DFT results

| formula | system | functional | remark | Ev of the slab's upper half relative to E_vac [eV] | E_CBM − E_vac for the slab's top half [eV] |
|---|---|---|---|---|---|
| wurtzite ZnO(0001) hydroxylated with 5.6 bridging OH per nm², after substitution of 1.8 OH per nm² by Cl | 1.08 nm² supercell | r2SCAN+rVV10 | a rebuilt layer, which a real surface needn't reach; the polar slab has an unscreened field | -5.61 | -3.96 |
| rearranged form of bare monoclinic HfO2(001), after replacing 8.5 O per nm² by S | 1.05 nm² supercell | r2SCAN+rVV10 | a rebuilt layer, which a real surface needn't reach | -7.13 | -4.70 |
| clean GaN(10-10) | 0.99 nm² supercell | HSE06//r2SCAN+rVV10 | - | -6.27 | -3.46 |
| otherwise bare amorphous Al2O3 slab carrying 0.9 adsorbed HF per nm² | 1.11 nm² supercell | r2SCAN+rVV10 | a rebuilt layer, which a real surface needn't reach; one patch of a glass that a learned potential made | -7.44 | -3.02 |
| (101) surface of α-cristobalite SiO2 at an initial F coverage of 4.9 nm⁻², after substitution of 2 F for each of 2.5 O atoms per nm² | 1.63 nm² supercell | r2SCAN+rVV10 | - | -9.59 | -2.39 |
| (010)-oriented β-Ga2O3 with a hydroxylated surface (5.8 terminal and 5.8 bridging OH/nm² before exchange) on which chlorine has displaced 8.7 OH/nm² | 1.37 nm² supercell | HSE06//r2SCAN+rVV10 | a rebuilt layer, which a real surface needn't reach | -8.86 | -4.71 |
| MgO(100), bare before modification, with each of 5.7 O per nm² replaced by 2 Cl | 1.41 nm² supercell | r2SCAN+rVV10 | a rebuilt layer, which a real surface needn't reach | -7.16 | -2.26 |
| previously adsorbate-free (10-10) face of AlN loaded with 9.7 HBr per square nanometer | 0.93 nm² supercell | HSE06//r2SCAN+rVV10 | a rebuilt layer, which a real surface needn't reach | -8.20 | -3.41 |